bare Ir(111), Ir atom (bonded to 6 O) of intact adsorbed Ir(acac)3, coverage 0.63 per nm² by r2SCAN ΔSCF on r2SCAN+rVV10 geometries (remark: not checked against measurements; less sure for a transition metal in a compound) → core-level Ir 4f7/2 binding-energy shift (relative to Ir bonded to 6 O in gaseous Ir(acac)3, after adding the adsorbate-free surface's work function) 0.05 eV, initial-state part of the Ir 4f7/2 shift (relative to Ir bonded to 6 O in gaseous Ir(acac)3, after adding the adsorbate-free surface's work function) 2.07 eV, final-state (screening) part of the Ir 4f7/2 shift (relative to Ir bonded to 6 O in gaseous Ir(acac)3, after adding the adsorbate-free surface's work function) -2.02 eV